Computed values

monoclinic ZrO2 (P21/c), Sr on Zr's site, charge -1, spin 1/2, about C1 symmetry, nucleus: Zr with 7 O at 2.03 to 2.44 Å, 2.04 Å from the atom with the most spin; PBEsol on HSE06 geometries (remark: this charge is never the stable one; the isotropic part is numerically unsure by about 3 MHz; the isotropic part lacks core polarization); ⁹¹Zr isotropic hyperfine coupling constant 9.76 MHz